Calculated properties

[r²SCAN] BaPd2In in P6_3/mmc: bulk modulus = 52 GPa
[r²SCAN+rVV10] Fr3MoS4 in Pmmn: E_form = -1.17 eV/atom
[r²SCAN+U] MnGeO4 in I4_1md: electron DOS mass m_de = 3.2 m_e, conduction band effective density of states N_c at 300 K = 1.5e+20 per cm³, CB1–CB2 separation within the CBM spin channel = 0.17 eV, effective mass of a hole (m*_h) = 1.6 m_e, m*_DOS,h = 1.5 m_e, effective valence band density of states (300 K) = 4.7e+19 per cm³
[r²SCAN] TaFeRuPt in Pmmm: ⟨V_Bader⟩(Ta) = 12.5 Å^3, ⟨V_Bader⟩(Fe) = 10.9 Å^3, ⟨V_Bader⟩(Ru) = 16.0 Å^3, ⟨V_Bader⟩(Pt) = 18.7 Å^3
[r²SCAN+rVV10] Tl5LaBr8 in I-4: energy above the hull (EAH) = 16 meV per atom, E_coh = 3.33 eV/atom, calculated density = 6.63 g/cm^3, SOC-corrected formation energy = -1.276 eV/atom
[r²SCAN+rVV10] SrCaMg2Bi4 in I4mm: bulk modulus = 37 GPa
[r²SCAN] V2RhIr in Cmmm: ⟨V_Bader⟩(V) = 9.5 Å^3, ⟨V_Bader⟩(Rh) = 16.7 Å^3, ⟨V_Bader⟩(Ir) = 18.8 Å^3
[r²SCAN] MgRhTeO6 in P-31c: bulk modulus = 136 GPa